Calculated properties

the reaction SiBrCl* → SiBr* + Cl* on Sc/Si-terminated ScSi(010) (axes c < a < b); optB88-vdW//rev-vdW-DF2 (remark: not checked against measurements; an adsorbate has partly split); ΔEr (each adsorbed species calculated separately) -1.31 eV
amorphous SiOCN with 11% H (modelled as Si40O40N18C10H14), reaction Si-C + HCl → Si-Cl + H-C of one molecule with one Si-C bond, at one 1.88 Å bond picked as typical, with the attacked Si bonded to 2 O, 1 N and 1 C, and the leaving C to 4 Si at angles of 105°, 111° and 122° to the bond; PBE0-D3(BJ) on r2SCAN+rVV10 geometries (remark: not checked against measurements; the glass is a bond-switching model); energy of the molecular precursor state relative to the gas-phase molecule plus the empty glass -0.47 eV
NiAl (Pm-3m), Re migration by the vacancy mechanism, on Ni's site, paired with a vacancy of Ni; PBEsol on r2SCAN geometries (remark: not checked against measurements; activation energies built on it missed their lab check); migration energy for three-dimensional diffusion 3.51 eV; highest saddle-point energy for solute jumps, relative to the most stable solute–vacancy pair 3.51 eV
a-GaZnO (Ga:Zn = 1:2), O atom (bonded to 1 Ga and 2 Zn at 1.85 to 2.00 Å), non-defective cell, melt-quench realization 7; r2SCAN with semicore states (remark: such values missed their lab check; a learned potential made the glass); oxygen-17 quadrupolar coupling C_Q 4.32 MHz
amorphous 1:3:6 indium-gallium-zinc oxide, O atom (neighbours Zn at 1.94 Å (which has 3 O), Ga at 1.94 Å (4 O), Ga at 1.97 Å (4 O), Zn at 2.37 Å (4 O); 2.0 Å from the defect) at an O vacancy (charge +2; the missing O was bonded to 2 Ga and 1 Zn; nearest metals Ga at 1.6 Å, Ga at 2.0 Å, Zn at 2.4 Å, Ga at 3.3 Å and Zn at 3.3 Å), broadened by 1 eV, energy scale aligned to the experimental peak of ZnO; r2SCAN with a full core hole (remark: such values missed their lab check; a learned potential made the glass; includes a lasting rearrangement of the glass); oxygen K-edge XAS onset (0.25 Mb cross-section threshold) 532.45 eV; spectral centroid Ec of the oxygen K-edge absorption in the range 528 to 548 eV 538.13 eV; position of the 1st of 2 absorption peaks at the O K edge 534.0 eV; energy of the 2nd of 2 peaks in the O K-edge XANES 537.4 eV
amorphous 2:1:2 indium-gallium-zinc oxide, H on metal at interstitial H (charge -1); r2SCAN (remark: such values missed their lab check, which had only other elements; a learned potential made the glass; some sites aren't minima in HSE06; some sites include a lasting rearrangement of the glass; most sites probably have a lower form); site-averaged ²H NMR quadrupolar coupling magnitude C_Q (28 sites) 0.057 MHz; lower end of the range of ²H C_Q magnitudes at 28 sites 0.036 MHz; upper end of the range of ²H C_Q magnitudes at 28 sites 0.085 MHz; SD (1σ) of abs(C_Q) for ²H over 28 sites 0.015 MHz; size of the quadrupole coupling C_Q of ²H, mean over the 3 sites where it's bonded to 2 Ga 0.068 MHz; size of the quadrupole coupling C_Q of ²H, mean over the 5 sites where it's bonded to 2 In 0.046 MHz
polar orthorhombic (Pca21) ZrO2 with La on 6.25% of the cation sites and Ta on 6.25% of the cation sites, clamped to the polar phase's (001) plane at -2% biaxial strain, in its own lowest orientation, one quasi-random Zr28La2Ta2O64 cell; r2SCAN (remark: not checked against measurements); calculated E_gap (counting any defect levels) 4.10 eV
near-interface Ge dangling bond with three O back-bonds at GeO2/Ge(001), 3.7 Å into the amorphous GeO2 from interface 2, total charge 0, reaction: Ge-H + HCl → Ge-Cl + H2; HSE06 + transition-state theory with a kT/h prefactor (remark: one path at one site in one model; not checked against measurements); common logarithm of the zero-point-corrected back-reaction rate in s⁻¹ at 125 °C -12.6; common logarithm of the zero-point-corrected back-reaction rate in s⁻¹ at 400 °C -2.0
wurtzite AlN (P63mc), Mn on Al's site, charge 0, spin 2, about C3v symmetry, nucleus: Al with 4 N at 1.89 to 1.90 Å, 4.35 Å from the atom with the most spin, mean of 3 alike; HSE06 (remark: the isotropic part lacks core polarization); smallest-magnitude principal component of A(²⁷Al) -0.21 MHz; principal ²⁷Al hyperfine coupling of second-largest magnitude -0.21 MHz; largest-magnitude principal value of the ²⁷Al hyperfine tensor 0.54 MHz
adsorbed CH2C(CH2)NH on Hf/N-terminated HfN(100); RPBE//rev-vdW-DF2 (remark: the same calculation in rev-vdW-DF2 missed its lab check); E_f [CH4(g)/NH3(g)/H2(g) reference] 2.84 eV
bixbyite In2O3 (Ia-3), Y on In's site, on the In site with 6 O neighbours at a mean 2.19 Å, net spin 1 μB at charge +1 and 0 μB at charge 0; HISS (remark: the host itself traps this carrier about as well; this method missed its lab check); trap level Et − Ev (1+/0) 0.56 eV; trap depth Ec − Et (1+/0) 2.98 eV
hydrogenated amorphous silicon carbide (a-SiC:H, 42 at.% H, Si40C44H60 cell), reaction Si-CH3 + H2S → Si-SH + CH4 of one molecule with one Si-CH3 bond, one 1.87 Å bond selected for a low-lying TS, attacked Si [1 H, 3 C], leaving C [3 H, 1 Si], angles 107°, 112°, 114° to the bond; PBE0-D3(BJ) on r2SCAN+rVV10 geometries (remark: not checked against measurements; the glass is a bond-switching model); energy of the molecular precursor state relative to the gas-phase molecule plus the empty glass -0.15 eV
tetragonal SrTiO3(001) with SrO termination, initially bare, after uptake of 14.9 HCl/nm², removal of one surface atom as TiCl4(g), periodic surface cell, 1.21 nm² in area; rev-vdW-DF2//r2SCAN+rVV10 (remark: not checked against measurements; a lower structure may exist; a rebuilt layer, which a real surface needn't reach; an upper bound); removal energy at the easiest site found, with any ligands taken from the surface 5.82 eV
amorphous 1:3:2 indium-gallium-zinc oxide, O atom (bonded to 2 Ga and 1 Zn; 3.92 Å from the defect) at interstitial H (charge -1; as H on metal; nearest metals Zn at 1.7 Å, Zn at 1.7 Å, Ga at 2.6 Å, Ga at 3.0 Å and Zn at 3.6 Å); r2SCAN (remark: not checked against measurements; a learned potential made the glass; usually not the lowest form at this charge; without the cell's charged background, about 0.2 eV higher per unit of positive charge; with the core hole its sign may differ); initial-state oxygen 1s core-electron binding energy minus its mean value in the film without defects -0.43 eV; change in the atom's initial-state O 1s binding energy on introducing the defect 0.10 eV
the reaction Ru(Me-amd)2(CO)2* + O* → Ru(CH3NC(CH3)NCH2)(Me-amd)(CO)2* + OH* on Ru(10-15) precovered with 5.9 O per nm², 1.69 nm² cell, Me-amd: N,N'-dimethylacetamidinate; r2SCAN+rVV10//rev-vdW-DF2 (remark: the same calculation in rev-vdW-DF2 missed its lab check on clean surfaces' barriers; the layer rearranges into a higher form than its reference, and a lower one may exist; the search may have missed a lower arrangement of the layer); activation energy relative to the separately adsorbed reactants 2.05 eV
monoclinic HfO2 (P2_1/c), Al(Hf)-Al(Hf) complex, energetically preferred configuration in each charge state; r2SCAN (remark: its two charges lie on unlike sites or axes; not checked against measurements); trap level Et − Ev (0/2-) 0.94 eV; pressure coefficient of the (0/-2) transition level relative to the valence band maximum 14 meV/GPa; d(EC − ET)/dp, 0/-2 level -8 meV/GPa
aqueous oxidation of the Ge-H bond of GeH2(GeH3)-H (a cluster model of germanium) by peracetic acid with HF, extra explicit H2O: 3, etchant: 1 M and preassociated, oxidation: single-step; ωB97M-V/C-PCM//B3LYP-D4 (remark: this method missed its lab check; probably too high, as this functional overestimates saddles with a long O-O bond); ΔG‡ vs separated reactants (Ge–O and H–O formation, Ge–H and O–O cleavage, transfer of 2 H, 25 °C) 143.5 kJ/mol
Ir(hfac)(CO)2 adsorbed on Ir(211) precovered with 7.7 O per nm², 1.82 nm² cell, hfac: hexafluoroacetylacetonate; rev-vdW-DF2; r_max(C–F), adsorbate-internal bonds 1.36 Å
clean GaN(10-10), C atom (in CH3Al; bonded to 3 H and Al) of reacted AlMe3 (split into CH3Al (on Ga and N) and 2 × CH3 (on Ga)), surface coverage 1.01 nm⁻²; r2SCAN+rVV10 (remark: other products may be lower); distance from C to its nearest bonded H neighbour 1.09 Å; maximum bond distance r_max(C–H) 1.10 Å; length of the C–Al bond 1.93 Å; height above the topmost non-hydrogen atom of the adsorbate-free surface 3.1 Å
solid C9H18N3O6Sb (SMILES CN(C)C(=O)[O][Sb]([O]C(=O)N(C)C)[O]C(=O)N(C)C), P21/c molecular crystal with 4 formula units in the primitive unit cell; rev-vdW-DF2 (remark: this method missed its lab check on differences between like compounds; this functional's sublimation energies depend on the pseudopotentials); ΔH_sub(298 K) 142.9 kJ/mol
gas-phase reaction of RhF6 with CH3CH(CH3)OH to form Rh(CH3CH(CH3)O)F5 by proton transfer and HF elimination; r2SCAN-D4//ωB97X-D3(BJ) (remark: the same calculation in ωB97M-V missed its lab check on transition metals' reaction enthalpies; spin-contaminated; a ground state's spin is unsure; a species has a lower, rearranged form); enthalpy of reaction at 298 K -67.1 kJ/mol
clean β-Ga2O3(010), ordered monolayer of the phosphonic acid C6H7O3P (R-PO(OH)2 → RPO3H* + H*, R = phenyl, H* on a surface anion), molecular coverage 2.91 nm⁻², 2 per periodic cell; r2SCAN+rVV10 on rev-vdW-DF2 geometries (remark: this kind of calculation missed its lab check; such changes were mostly too negative; protons moved, so the layer isn't quite the equation's product; includes a rearrangement of the surface); WF shift vs. uncoated substrate (flat-band vacuum-level step) -1.09 eV
ZnF2 (110) surface, top Zn atom (originally bonded to 5 F) carrying 1 en (en = ethylenediamine), periodic surface cell, 1.65 nm² in area; r2SCAN+rVV10; Zn Bader charge 1.47 e; sum of the Bader charges of the ligands 0.31 e; outward atomic displacement of Zn 0.11 Å; shortest Zn–surface bond length 2.01 Å; remaining back-bond count of the Zn atom to the surface 5
rutile GeO2 (P4_2/mnm), Co(Ge), charge -2, spin 3/2, about D2h symmetry, nucleus: Co with 6 O at 2.01 Å, part of the defect and with the most spin; PBEsol on HSE06 geometries (remark: transition-metal guests' couplings missed their lab check; the orbital term is left out, and may be large); isotropic HFC a_iso for cobalt-59 -141 MHz; ⁵⁹Co anisotropic HFCC T (A∥ = a_iso + 2T) -37.2 MHz
zinc-blende SiC, Ca(C), defect charge +3, 1 unpaired spin, with off-site relaxation of Ca; HSE06 (partly with r2SCAN force constants) + T-matrix (remark: not checked against measurements; the defect's scattering is probably a little low; a charged defect's resonance can depend on the cell's size; leaves out scattering by the defect's spin or reorientation; from a small supercell, whose images affect the defect strongly); lowest phonon resonance frequency (sharp or broad resonance) in the scattering phase shifts 2.6 THz
amorphous 4:1:1 indium-gallium-zinc oxide, O atom (bonded to 3 In and 1 Zn; 3.29 Å from the defect) at an O vacancy holding one H (charge +1; as H on metal; the missing O was bonded to 3 In; nearest metals In at 2.1 Å, In at 2.2 Å, In at 2.2 Å, In at 3.0 Å and In at 3.5 Å); r2SCAN (remark: not checked against measurements; a learned potential made the glass; without the cell's charged background, about 0.2 eV higher per unit of positive charge; with the core hole its sign may differ); initial-state oxygen 1s core-electron binding energy minus its mean value in the film without defects 0.38 eV; change in the atom's initial-state O 1s binding energy on introducing the defect 0.09 eV
Pd at the Σ7 (321)[-111] symmetric tilt grain boundary in bcc Mo, substituting for Mo 1.8 Å from the boundary plane, one solute atom per 0.93 nm²; r2SCAN (remark: this method missed its lab check); energy of the segregated solute minus that of the solute on a substitutional site in bulk Mo -0.81 eV
ZrSi2 (Cmcm), Zn(Zr); PBEsol on r2SCAN geometries (remark: not checked against measurements); Zn impurity formation energy, referenced to bulk Zn and bulk Zr 4.22 eV
gas-phase dissociative electron attachment e⁻ + CuCp(N2) → Cu(N2)⁻ + Cp; CCSD(T)//ωB97X-D3(BJ) (remark: not checked against measurements; some of this molecule's thresholds have a large triples correction); 0 K thermochemical threshold energy 2.61 eV
4H-SiC slab with SiO2-covered polar surfaces, Si atom (bonded to 3 C at 1.86 to 1.88 Å and 1 Si at 2.18 Å; bonded to the added Si; 1.4 Å into the 4H-SiC from the interface at the C face (000-1) of 4H-SiC) at Si on C's site (charge 0; 0.4 Å into the 4H-SiC from the interface at the C face (000-1) of 4H-SiC) in a stack; PBEsol ΔSCF on HSE06 geometries (remark: atoms' shifts narrowly missed their lab check; one small model of the interface; the frozen core made Si's shifts 12% too large in test molecules); Si 2p XPS peak shift toward higher binding energy relative to the mean line inside defect-free 4H-SiC -0.51 eV; Si 2p initial-state shift with respect to the average binding energy in the interior of the 4H-SiC without the defect -0.50 eV; final-state (FS) part of the silicon 2p photoemission line shift from the interior average of the 4H-SiC in the absence of the defect -0.01 eV
clean Pt(111) single-crystal surface, ordered monolayer of the phosphonic acid C7H9O3P (R-PO(OH)2 → RPO3H* + ½ H2, R = benzyl), molecular coverage 5 nm⁻², 2 per periodic cell; BEEF-vdW on rev-vdW-DF2 geometries (remark: this kind of calculation missed its lab check; such changes were mostly too negative); WF shift vs. uncoated substrate -1.73 eV
hydrogen-terminated silicon (110) with one Si-H bond per top-layer atom, etch step (*Si)SiH3 → *SiH + SiH2(g) (SiH2 leaving; once the site has reacted with 2 H2), simulation box with 1.25 nm² in-plane area; rev-vdW-DF2//r2SCAN+rVV10 (remark: r2SCAN+rVV10 missed its lab check on desorption; may include the relief of strain in an etched pit); rxn energy (to sep. products) 1.90 eV